Simulation summary

We ran PBE on the (110) surface plane of Fe2PdPt (Pmmm, no. 47) (6.5 Å thick film) and found that its vacuum work function is 4.9 eV.